Calculated properties

* HCl/θ-CuAl2(001) (Al termination, Cl precoverage 5.5 nm⁻²), lateral cell area: 1.46 nm²: RPBE//rev-vdW-DF2 (remark: the same calculation in rev-vdW-DF2 missed its lab check on clean surfaces; an adsorbed state may be short-lived) adsorption energy E_ads (negative = bound) 0.04 eV
* CoI2 on the Al/Co-terminated (110) surface of CoAl: RPBE//rev-vdW-DF2 (remark: the same calculation in rev-vdW-DF2 missed its lab check) adsorption energy E_ads (negative = bound) -2.59 eV, formation energy referenced to solid Co and gas-phase HI and H2 -2.10 eV
* atomic Cl on the (0001) face of β-Si3N4 with 6.0 OH and 6.0 NH per nm², surface concentration 0.67E14 cm-2: r2SCAN+rVV10 (remark: not checked against measurements; a self-trapped state could be lower; the gap nearly closes, so it's sensitive to the cell and method; the surface is metastable, as it has a lower form) adsorption energy (negative if bound) -1.11 eV, E(adsorbate/surface) − E(surface) − ½E(Cl2) 0.20 eV
* Cl/rutile-GeO2(110) (clean surface), surface concentration 0.93E14 cm-2: ωB97M-V//r2SCAN+rVV10 (remark: not checked against measurements; depends on the slab's thickness) adsorption energy (negative if bound) -0.75 eV, E(adsorbate/surface) − E(surface) − ½E(Cl2) 0.50 eV
* BMe3 adsorbed on bare Co(0001), coverage 1.19 per nm², intact: r2SCAN+rVV10 (remark: this method missed its lab check) adsorption energy (negative if bound) -0.76 eV
* atomic N adsorbed on α-cristobalite SiO2(101) with 4.9 single silanols per nm², surface concentration 0.61E14 cm-2: RPBE-D3//r2SCAN+rVV10 (remark: the same calculation in r2SCAN+rVV10 missed its lab check; at best metastable, as a reacted form is lower in r2SCAN+rVV10; a bond of the surface opens) adsorption energy (negative if bound) -0.49 eV, E(adsorbate/surface) − E(surface) − ½E(N2) 4.57 eV
* Mo(111) with adsorbed SiH3Cl: RPBE//rev-vdW-DF2 (remark: the same calculation in rev-vdW-DF2 missed its lab check; some starts fell apart, so it may be short-lived) adsorption energy E_ads (negative = bound) -1.15 eV, formation energy w.r.t. SiH4(g) + HCl(g) + H2(g) -1.84 eV
* clean Ni(111) surface with adsorbed C6H5NH2, molecular adsorption, coverage 1.20 nm⁻²: r2SCAN+rVV10 (remark: this method missed its lab check) adsorption energy (negative if bound) -2.21 eV
* Hf(NEtMe)4 adsorbed on Si(111), with one H on each top Si atom, molecular adsorption, coverage 0.65 nm⁻²: RPBE-D3//r2SCAN+rVV10 (remark: not checked against measurements) adsorption energy (negative if bound) -0.64 eV
* Pt(111) with adsorbed CH3: rev-vdW-DF2 (remark: this method missed its lab check) adsorption energy E_ads (negative = bound) -2.28 eV, formation energy (reference species: CH4(g), H2(g)) 0.18 eV
* NH3 adsorbed on Ru(0001) precovered with 1.3 dmpd per nm², 1.59 nm² cell, dmpd: 2,4-dimethylpentadienyl: rev-vdW-DF2 (remark: this method missed its lab check on clean surfaces) adsorption energy E_ads (negative = bound) -0.87 eV
* Cl2-adsorbed hydroxylated anatase TiO2 (001) surface, 4.7 terminal OH groups/nm², molecular adsorption, coverage 0.78 nm⁻²: rev-vdW-DF2//r2SCAN+rVV10 (remark: not checked against measurements; the real surface's reconstruction is left out) adsorption energy (negative if bound) -0.30 eV
* Rh(MeCp)(chd) adsorbed on Rh(111), chd: 1,3-cyclohexadiene: rev-vdW-DF2 (remark: this method missed its lab check) adsorption energy E_ads (negative = bound) -1.35 eV, formation energy referenced to solid Rh and gas-phase CH4 and H2 11.73 eV
* GaMe3 adsorbed on AlN(0001), with NH2 on three in four of the top Al atoms and NH3 on the rest, molecular adsorption, coverage 1.00 nm⁻²: RPBE-D3//r2SCAN+rVV10 (remark: not checked against measurements; the slab has an unscreened polarization field) adsorption energy (negative if bound) -0.69 eV
* NiCp2 adsorbed on bare α-Al2O3(0001), molecular adsorption, coverage 0.73 nm⁻²: RPBE-D3//r2SCAN+rVV10 (remark: not checked against measurements; partly dissociated, with a bond stretched by over 18%) adsorption energy (negative if bound) -1.84 eV
* CH3(ads) on PtSi(011) (b < a < c setting) with outermost Si layer: rev-vdW-DF2 (remark: this method missed its lab check) adsorption energy E_ads (negative = bound) -3.03 eV, formation energy (reference species: CH4(g), H2(g)) -0.57 eV